At the r²SCAN level, As substituting for Si at the coincidence interface of tetragonal WSi₂(110) with N-terminated TiN(111) (0.71 nm² of interface per solute atom, surface cell ratio 4:9, relative rotation 0.2°, residual TiN strain 1.2% / 0.4%) (remark: not checked against measurements; an idealized interface, with no sites tried inside the TiN) shows a segregation energy at the most stable site, relative to a substitutional site in bulk WSi₂ (negative = favorable segregation) of -1.05 eV.
According to r²SCAN, Al substituting for Si at the (112)[1-10] symmetric tilt grain boundary in C11b WSi2 (substituting on the most open Si site, one solute atom per 0.82 nm²) (remark: not checked against measurements) has an impurity segregation energy with respect to a substitutional lattice site in bulk WSi₂ (negative if bound) of -0.05 eV.